4H-carborundum [P63mc, hexagonal], point defect Zn_Si, polytype: 4H, defect charge: -1, total spin: 1/2, Si site: hexagonal, approx. defect point group: Cs; HSE06 hybrid DFT; integrated spin density summed over all C sites: 0.89 electrons; integrated spin density summed over all Si sites: 0.04 electrons; integrated spin density summed over all Zn sites: 0.07 electrons